When a neutral Ru vacancy (VRu) in hexagonal RuNbGe (P$\bar{6}$m2, no. 187) (36-atom simulation cell) is calculated with r2SCAN meta-GGA, the average outward movement of the atoms coordinating the defect site is -0.142 Å and the maximum displacement of a host atom from its unrelaxed position is 0.142 Å. We ran r2SCAN meta-GGA on a neutral Br vacancy (VBr) (site 2 of 3) in monoclinic LuLi$_{3}$Br$_{6}$ (C2, no. 5) (30-atom simulation cell) and found that its average outward movement of the atoms coordinating the defect site is 0.000 Å and its maximum displacement of a host atom from its unrelaxed position is 0.149 Å. We ran r2SCAN meta-GGA on a neutral C vacancy (VC) in cubic Ti$_{2}$C (24-atom simulation cell) and found that its average outward movement of the atoms coordinating the defect site is 0.016 Å and its maximum displacement of a host atom from its unrelaxed position is 0.049 Å. When a neutral Ba vacancy (VBa) in tetragonal Sn$_{2}$BaGe$_{2}$ (I4/mmm, no. 139) (25-atom simulation cell) is calculated with r2SCAN meta-GGA, the average outward movement of the atoms coordinating the defect site is -0.026 Å and the maximum displacement of a host atom from its unrelaxed position is 0.135 Å. We ran r2SCAN meta-GGA on neutral antisite In on the Cu sublattice (InCu) in tetragonal In$_{4}$CuIr (P4/mmm, no. 123) (24-atom simulation cell) and found that its average outward movement of the atoms coordinating the defect site is 0.177 Å and its maximum displacement of a host atom from its unrelaxed position is 0.178 Å. We ran r2SCAN meta-GGA on neutral antisite Ge on the W sublattice (GeW) (next to 3 Ge and 7 Si) in orthorhombic W$_{3}$GeSi$_{5}$ (Fmm2, no. 42) (27-atom simulation cell) and found that its average outward movement of the atoms coordinating the defect site is 0.056 Å and its maximum displacement of a host atom from its unrelaxed position is 0.084 Å. We ran r2SCAN meta-GGA on neutral antisite Ta on the W sublattice (TaW) (site 3 of 3) in monoclinic Mo$_{2}$W$_{3}$TaN$_{6}$ (Cm, no. 8) (36-atom simulation cell) and found that its average outward movement of the atoms coordinating the defect site is 0.007 Å and its maximum displacement of a host atom from its unrelaxed position is 0.021 Å. When a neutral Hf vacancy in HfTi5C3 (C2/m) (36-atom cell) is calculated with r2SCAN meta-GGA, the average outward movement of the atoms coordinating the defect site is -0.021 Å and the maximum displacement of a host atom from its unrelaxed position is 0.130 Å. We ran r2SCAN meta-GGA on a neutral O vacancy in YO (R-3m) (28-atom cell) and found that its average outward movement of the atoms coordinating the defect site is 0.092 Å and its maximum displacement of a host atom from its unrelaxed position is 0.138 Å. We ran r2SCAN meta-GGA on neutral antisite As on the Ga sublattice (AsGa) (site 3 of 4) in rhombohedral Al$_{3}$Ga$_{4}$P$_{4}$As$_{3}$ (R3m, no. 160) (42-atom simulation cell) and found that its average outward movement of the atoms coordinating the defect site is 0.135 Å and its maximum displacement of a host atom from its unrelaxed position is 0.145 Å. When neutral antisite Ti on the Zr sublattice (TiZr) in tetragonal ordered Zr$_{0.25}$Ti$_{0.75}$Fe (P4/mmm, no. 123) (32-atom simulation cell) is calculated with r2SCAN meta-GGA, the average outward movement of the atoms coordinating the defect site is -0.052 Å and the maximum displacement of a host atom from its unrelaxed position is 0.052 Å. When neutral antisite Ru on the Pt sublattice (RuPt) (site 3 of 3) in orthorhombic Pt$_{5}$RuTi$_{2}$ (Pbam, no. 55) (32-atom simulation cell) is calculated with r2SCAN meta-GGA, the average outward movement of the atoms coordinating the defect site is -0.031 Å and the maximum displacement of a host atom from its unrelaxed position is 0.065 Å. We ran r2SCAN meta-GGA on a neutral Co vacancy in RuCoGaSi (F-43m) (32-atom cell) and found that its average outward movement of the atoms coordinating the defect site is -0.093 Å and its maximum displacement of a host atom from its unrelaxed position is 0.139 Å. When a neutral La vacancy (VLa) in hexagonal NiScLaP$_{2}$ (P6$_{3}$mc, no. 186) (30-atom simulation cell) is calculated with r2SCAN meta-GGA, the average outward movement of the atoms coordinating the defect site is 0.048 Å and the maximum displacement of a host atom from its unrelaxed position is 0.092 Å. When a neutral Al vacancy (VAl) (4-fold site) in hexagonal Al$_{3}$Ni$_{2}$Sc (P6$_{3}$/mmc, no. 194) (48-atom simulation cell) is calculated with r2SCAN meta-GGA, the average outward movement of the atoms coordinating the defect site is -0.059 Å and the maximum displacement of a host atom from its unrelaxed position is 0.352 Å. When a neutral Se vacancy in La3PSe2 (P-3m1) (24-atom cell) is calculated with r2SCAN meta-GGA, the average outward movement of the atoms coordinating the defect site is 0.010 Å and the maximum displacement of a host atom from its unrelaxed position is 0.033 Å. When neutral antisite Ni on the Ag sublattice (NiAg) in tetragonal In$_{4}$AgNi (P4/mmm, no. 123) (24-atom simulation cell) is calculated with r2SCAN meta-GGA, the average outward movement of the atoms coordinating the defect site is -0.137 Å and the maximum displacement of a host atom from its unrelaxed position is 0.140 Å. When a neutral Y vacancy in YNi4In (F-43m) (24-atom cell) is calculated with r2SCAN meta-GGA, the average outward movement of the atoms coordinating the defect site is -0.094 Å and the maximum displacement of a host atom from its unrelaxed position is 0.498 Å. We ran r2SCAN meta-GGA on a neutral Sn vacancy (next to 6 Au) in AuCuSn2 (P-3m1) (36-atom cell) and found that its average outward movement of the atoms coordinating the defect site is -0.041 Å and its maximum displacement of a host atom from its unrelaxed position is 0.076 Å. When a neutral O vacancy in ScOF (Fddd) (48-atom cell) is calculated with HSE06 hybrid DFT, the average outward movement of the atoms coordinating the defect site is -0.001 Å and the maximum displacement of a host atom from its unrelaxed position is 0.139 Å. We ran r2SCAN meta-GGA on a neutral Ga vacancy (VGa) (site 1 of 4) in triclinic ordered Ga$_{0.7}$Al$_{0.3}$ (P$\bar{1}$, no. 2) (30-atom simulation cell) and found that its average outward movement of the atoms coordinating the defect site is -0.087 Å and its maximum displacement of a host atom from its unrelaxed position is 0.151 Å. We ran r2SCAN meta-GGA on neutral antisite Au on the As sublattice (AuAs) (site 1 of 2) in tetragonal AuSr$_{8}$As$_{5}$ (I$\bar{4}$, no. 82) (28-atom simulation cell) and found that its average outward movement of the atoms coordinating the defect site is 0.142 Å and its maximum displacement of a host atom from its unrelaxed position is 0.158 Å. We ran r2SCAN meta-GGA on a neutral Sc vacancy (VSc) (11-fold site) in hexagonal CuSc$_{6}$Te$_{2}$ (P$\bar{6}$2m, no. 189) (27-atom simulation cell) and found that its average outward movement of the atoms coordinating the defect site is -0.008 Å and its maximum displacement of a host atom from its unrelaxed position is 0.167 Å. When a neutral Mo-on-As antisite in Mo2AsP (P-6m2) (36-atom cell) is calculated with r2SCAN meta-GGA, the average outward movement of the atoms coordinating the defect site is 0.078 Å and the maximum displacement of a host atom from its unrelaxed position is 0.251 Å. When a neutral C vacancy (VC) (site 1 of 3) in triclinic Cr$_{2}$Ti$_{6}$C$_{3}$N$_{5}$ (P1, no. 1) (32-atom simulation cell) is calculated with r2SCAN meta-GGA, the average outward movement of the atoms coordinating the defect site is 0.084 Å and the maximum displacement of a host atom from its unrelaxed position is 0.114 Å. When a neutral Te vacancy (VTe) (site 1 of 4) in monoclinic ordered Cd$_{0.8}$Zn$_{0.2}$Se$_{0.2}$Te$_{0.8}$ (Cm, no. 8) (30-atom simulation cell) is calculated with DFT (PBEsol), the average outward movement of the atoms coordinating the defect site is -0.404 Å and the maximum displacement of a host atom from its unrelaxed position is 0.864 Å. We ran r2SCAN meta-GGA on a neutral Ge vacancy (site 2 of 3) in Y2CuNi3Ge4 (P-4m2) (30-atom cell) and found that its average outward movement of the atoms coordinating the defect site is -0.102 Å and its maximum displacement of a host atom from its unrelaxed position is 0.102 Å. When a neutral O vacancy (VO) (next to 2 Na and 2 Zn) in monoclinic Zn$_{3}$NaKO$_{4}$ (Cm, no. 8) (27-atom simulation cell) is calculated with r2SCAN meta-GGA, the average outward movement of the atoms coordinating the defect site is 0.034 Å and the maximum displacement of a host atom from its unrelaxed position is 0.282 Å. When a neutral Si vacancy (next to 6 Hf and 3 Ti) in HfTiSi (P31m) (27-atom cell) is calculated with r2SCAN meta-GGA, the average outward movement of the atoms coordinating the defect site is 0.015 Å and the maximum displacement of a host atom from its unrelaxed position is 0.070 Å. We ran r2SCAN meta-GGA on a neutral Zn vacancy (VZn) (site 3 of 4) in rhombohedral Zn$_{4}$CdMg$_{2}$O$_{7}$ (R3m, no. 160) (42-atom simulation cell) and found that its average outward movement of the atoms coordinating the defect site is 0.238 Å and its maximum displacement of a host atom from its unrelaxed position is 0.258 Å. We ran r2SCAN meta-GGA on a neutral As vacancy (site 3 of 5) in Ga2Al6As5Sb3 (Cm) (32-atom cell) and found that its average outward movement of the atoms coordinating the defect site is -0.143 Å and its maximum displacement of a host atom from its unrelaxed position is 0.493 Å. We ran r2SCAN meta-GGA on a neutral Se vacancy (VSe) in cubic ordered Mg$_{0.25}$Zn$_{0.75}$Se (P$\bar{4}$3m, no. 215) (32-atom simulation cell) and found that its average outward movement of the atoms coordinating the defect site is -0.255 Å and its maximum displacement of a host atom from its unrelaxed position is 0.679 Å.